DFT results

## the gas-phase dissociation IrO2H → IrO2 + H
PBE0-D3(BJ)//ωB97X-D3(BJ) results
remark: not checked against measurements
bond strength (BDE, 0 K): 3.42 eV

## gas-phase dissociation HfCp(NH2)3 → Hf(NH2)3 + Cp
ωB97M-V//ωB97X-D3(BJ) results
remark: not checked against measurements
bond strength (BDE, 0 K): 4.40 eV

## reaction SbO₂Br(g) → SbO₂(g) + Br(g)
CCSD(T)//ωB97X-D3(BJ) results
remark: not checked against measurements
bond strength (BDE, 0 K): 2.16 eV

## the gas-phase dissociation Cu(nacnac)(NH3) → Cu(nacnac) + NH3, nacnac: N,N'-dimethyl-2,4-pentanediiminato
r²SCAN-D4//ωB97X-D3(BJ) results
remark: not checked against measurements
bond strength (BDE, 0 K): 0.78 eV

## gas-phase dissociation BiMe2 → BiMe + CH3
ωB97M-V//ωB97X-D3(BJ) results
remark: not checked against measurements
bond strength (BDE, 0 K): 1.81 eV

## gas-phase dissociation Ni(C2Me2)(CO)2 → Ni(CO)2 + MeC≡CMe, C2Me2: 2-butyne
PBE0-D3(BJ)//ωB97X-D3(BJ) results
remark: not checked against measurements
bond strength (BDE, 0 K): 1.61 eV

## gas-phase dissociation Hacac → CH3CCHC(O)CH3 + OH, parent molecule: acetylacetone (enol)
ωB97M-V//ωB97X-D3(BJ) results
remark: not checked against measurements
bond strength (BDE, 0 K): 5.18 eV

## I–Br bond in gas-phase IBr
CCSD(T)//ωB97X-D3(BJ) results
remark: not checked against measurements
bond strength (BDE, 0 K): 1.67 eV